[HSE06 on r2SCAN geometries] a-In-Ga-O (cation ratio In:Ga = 1:5), Ga atom (neighbours O at 1.85, 1.89, 2.00 and 2.04 Å; H at 1.60 Å; nearest metal Ga at 2.92 Å; 1.6 Å from the defect) at an O vacancy with one H 4.1 Å away (charge +1; as H on metal; the missing O was bonded to 3 Ga; the metals nearest to the vacant site are Ga at 2.2 Å, Ga at 2.6 Å, Ga at 2.9 Å, Ga at 3.1 Å and Ga at 3.1 Å) (remark: such values missed their lab check; a learned potential made the glass): nuclear quadrupole coupling constant C_Q of ⁷¹Ga = -17.2 MHz, EFG asymmetry parameter η = 0.71
[HSE06 on r2SCAN geometries] a-Ga-Zn-O (cation ratio Ga:Zn = 5:1), Ga atom (bonded to 5 O; 3.91 Å from the defect) at an O vacancy with one H 2.4 Å away (charge -1; as H on metal; the missing O was bonded to 2 Ga and 1 Zn; the metals nearest to the vacant site are Ga at 1.5 Å, Zn at 1.7 Å, Ga at 2.1 Å, Ga at 2.6 Å and Ga at 2.9 Å) (remark: such values missed their lab check; a learned potential made the glass; metals trap two of the electrons): nuclear quadrupole coupling constant C_Q of ⁷¹Ga = 20.5 MHz